Calculations on La2Te5 (Cmcm) with r²SCAN+rVV10 yield a wavelength (dip in reflectance) of 540 nm and a reflectance (dip in reflectance) of 24 %. With r²SCAN, we obtain for K4Ti2(PO4)F9 (P2_1/c) a mean Bader basin volume (K) of 19.5 Å³, a mean Bader basin volume (Ti) of 6.5 Å³, a mean Bader basin volume (P) of 2.8 Å³, a mean Bader basin volume (O) of 16.6 Å³ and a mean Bader basin volume (F) of 15.7 Å³. With r²SCAN, we obtain for SrCaPd2 (P4/mmm) a quadrupole coupling size (Ca) of 0.611 MHz, a highest NQR line (Ca) of 0.131 MHz, a field gradient Vzz (Pd) of 1.79 ×10²¹ V/m², a field gradient's asymmetry (Pd) of 0.75, a quadrupole coupling size (Pd) of 28.5 MHz and a highest NQR line (Pd) of 7.86 MHz. With r²SCAN+U, we obtain for RbAgNpCl6 (P-31c) a band centre from the valence band top (filled shells, Np 5f) of -1.51 eV, an electrons per atom (filled shells, Cl 3p) of 5.4 and a band centre from the valence band top (filled shells, Cl 3p) of -2.40 eV. With r²SCAN+U+rVV10, we obtain for CrSbF10 (P21/c) an other spins edge below the valence band top of 0.55 eV and an other spins edge above the conduction band bottom of 0.89 eV. Calculations on SrCo2Ga (P63/mmc) with r²SCAN yield an absorption of a small sphere in water (400 to 700 nm) of 22 μm²/μm³ and an absorption of a small sphere in water (700 to 1350 nm) of 6.5 μm²/μm³. Calculations on C16H20O3S (Cc) with r²SCAN+rVV10 yield a nearest neighbours (H–O) of 0.98 Å, a nearest neighbours (C–H) of 1.08 Å, a nearest neighbours (C–O) of 1.34 Å, a nearest neighbours (C–C) of 1.37 Å and a nearest neighbours (O–S) of 1.45 Å. Calculations on CaAu8 (I4/mmm) with r²SCAN yield a states at Fermi level with spin-orbit coupling of 0.34 per eV per atom. With r²SCAN+U, we obtain for NaPuWMoO8 (I-4) a nearest neighbours (Mo–O) of 1.78 Å, a nearest neighbours (W–O) of 1.79 Å, a nearest neighbours (Pu–O) of 2.44 Å and a nearest neighbours (Na–O) of 2.48 Å. Calculations on KLiPbCl6 (P312) with r²SCAN+rVV10 yield a band centre from the valence band top (filled shells, Cl 3p) of -0.95 eV. With r²SCAN, we obtain for V3W3Si2 (R32) a colour CIELAB (L*) of 81, a colour CIELAB (a*) of 0.00, a colour CIELAB (b*) of 1 and a colour CIELAB (C*) of 1. With r²SCAN+rVV10, we obtain for Sc(SH)S (Cmc21) a hole mass (along a) of 0.29 m_e, a hole mass (along c) of 0.75 m_e and a hole mass (along b) of 4.5 m_e. With r²SCAN+rVV10, we obtain for Cs2ReOCl5 (I4mm) a computed least direct gap of 0.90 eV and a computed band gap with spin-orbit coupling of 0.91 eV. Calculations on Nb6SbTe (Pm-3) with r²SCAN yield a states at the Fermi level per eV per atom of its element (Nb 4d) of 0.50, a states at the Fermi level per eV per atom of its element (Sb 5s) of 0.006, a states at the Fermi level per eV per atom of its element (Sb 5p) of 0.053, a states at the Fermi level per eV per atom of its element (Te 5s) of 0.009 and a states at the Fermi level per eV per atom of its element (Te 5p) of 0.050. Calculations on the 121Sb Mössbauer parameters of BaNi2SbAs (I4mm) with r²SCAN yield an isomer shift against InSb (Sb) of 0.86 mm/s, a quadrupole coupling (Sb) of -1.99 mm/s, a field gradient Vzz (Sb) of 4.53 ×10²¹ V/m² and a field gradient's asymmetry (Sb) of 0.00. Calculations on Ca3Cu2Zn4 (C2/m) with r²SCAN yield a reflectance (450 nm) of 69 %, a reflectance (550 nm) of 71 %, a reflectance (633 nm) of 71 % and a reflectance (650 nm) of 72 %. Calculations on Sr2LaPt (Amm2) with r²SCAN yield a mean Bader charge (Sr) of 0.76 e, a mean Bader charge (La) of 0.62 e and a mean Bader charge (Pt) of -2.14 e. With HSE, we obtain for CrVF6 (R-3) a computed band gap of 3.7 eV. Calculations on BaRhP (Cmce) with r²SCAN (remark: metallic, and in good metals electrons carry most of the heat) yield a bulk over shear modulus of 2.77, a longitudinal sound speed of 4.35 km/s, a transverse sound speed of 2.15 km/s, a mean sound speed of 2.41 km/s, a Debye temperature of 247 K and a minimum lattice thermal conductivity of 0.57 W/(m K). Calculations on BaRhN (P4_2/mmc) with r²SCAN yield a states at the Fermi level per eV per atom of its element (Ba 5d) of 0.17, a states at the Fermi level per eV per atom of its element (Rh 4d) of 0.54 and a states at the Fermi level per eV per atom of its element (N 2p) of 0.29. With r²SCAN, we obtain for Ag3AmS3 (R-3) a mean Bader charge (Ag) of 0.39 e, a mean Bader charge (Am) of 1.67 e and a mean Bader charge (S) of -0.95 e. With r²SCAN+U, we obtain for Ho2Cu(SO4)2(TeO3)2 (P-1) a mean field temperature without 4f moments of 6.7 K, a Curie Weiss temperature without 4f moments of -6.6 K, a magnon bandwidth of 3.5 meV, a fastest magnon speed of 2.7 km/s and a slowest magnon speed of 0.10 km/s. With r²SCAN, we obtain for CaCu3Ga2Ta2O12 (Pn-3) an electron density of states mass of 15 m_e, an effective density of conduction states at 300 K of 1.5e+21 per cm³, a distance to the next conduction band of its spin of 0.00 eV, a hole mass of 15 m_e, a hole density of states mass of 13 m_e and an effective density of valence states at 300 K of 1.2e+21 per cm³. Calculations on Fe2Ni8Ir (C2/m) with r²SCAN yield a site moments (Fe) of 3.12 μB and a site moments (Ir) of 0.60 μB. With r²SCAN, we obtain for Au6ZnSn (C2/m) (remark: elastically unstable) an elastic constant (C46) of 1.6 GPa. Calculations on Cs4Rb2Zn2O5 (C2/m) with r²SCAN shifted to the HSE06 gap yield an onset of direct absorption at 1 per μm of 3.20 eV, a computed onset above band gap of 0.16 eV, an onset of direct absorption at 10 per μm of 4.69 eV, a direct absorption at 589 nm of 0.00 per μm and an efficiency of an ideal solar cell 0.5 μm thick by direct absorption of 2.6 %. Calculations on C10H14CuN4O12 (P-1) with r²SCAN+rVV10 yield an elastic constant (C44) of 7.8 GPa, an elastic constant (C55) of 13.3 GPa, an elastic constant (C66) of 19.6 GPa, an elastic constant (C14) of 5.5 GPa, an elastic constant (C15) of 11.3 GPa and an elastic constant (C16) of 20.1 GPa. With r²SCAN, we obtain for CrAl2 (Pnma) an interband ε2 (3 eV) of 15 and an interband ε2 (5 eV) of 11. Calculations on Ca6Ga2Bi (Immm) with r²SCAN yield an electrons per atom (filled shells, Bi 6p) of 4.7 and a band centre from the Fermi level (filled shells, Bi 6p) of -2.54 eV. With r²SCAN+rVV10 shifted to the HSE06 gap, we obtain for Sr3TaP3O (Pnma) a refractive index at long wavelengths of 2.60, an electronic permittivity of 6.79, a refractive index at 589 nm of 3.12, a birefringence at long wavelengths of 0.365, a birefringence at 589 nm of 0.672 and an onset of direct absorption at 1 per μm of 2.16 eV. With r²SCAN, we obtain for BiIrO4 (C2/c) an electrons per atom (filled shells, Bi 6s) of 1.7, a band centre from the Fermi level (filled shells, Bi 6s) of -9.23 eV, an electrons per atom (filled shells, Bi 6p) of 1.3, a band centre from the Fermi level (filled shells, Bi 6p) of -4.67 eV, an electrons per atom (filled shells, Ir 5d) of 6.4 and a band centre from the Fermi level (filled shells, Ir 5d) of -4.32 eV. With r²SCAN, we obtain for RuPt4 (R-3m) a permittivity at 633 nm (ε1) of -28 and a permittivity at 633 nm (ε2) of 26.